Calculated properties

## Nb₂MoIr (P4/mmm)
r2SCAN meta-GGA results
ε1 at 633 nm: -11
absorptive part ε2 of the complex permittivity for 633 nm light: 37

## CaYRh₄Ge₄ (P4/mmm)
r2SCAN meta-GGA results
ε1 at 633 nm: -1.2
absorptive part ε2 of the complex permittivity for 633 nm light: 17

## ordered W₀.₅Mo₀.₅ (C2/m)
r2SCAN meta-GGA results
ε1 at 633 nm: 4.1
absorptive part ε2 of the complex permittivity for 633 nm light: 30

## CaLaGa (P6₃/mmc)
r2SCAN meta-GGA results
ε1 at 633 nm: 1.2
absorptive part ε2 of the complex permittivity for 633 nm light: 23

## Nb₁₂AuAl₃ (Pmmm)
r2SCAN meta-GGA results
ε1 at 633 nm: -7.7
absorptive part ε2 of the complex permittivity for 633 nm light: 30

## Au₈In₂Al (Immm)
r2SCAN meta-GGA results
ε1 at 633 nm: -14
absorptive part ε2 of the complex permittivity for 633 nm light: 18

## Sc4NbN5 (Immm)
r2SCAN meta-GGA results
ε1 at 633 nm: -2.6
absorptive part ε2 of the complex permittivity for 633 nm light: 4.8

## SrLaSn₆ (R-3m)
r2SCAN meta-GGA results
ε1 at 633 nm: -15
absorptive part ε2 of the complex permittivity for 633 nm light: 22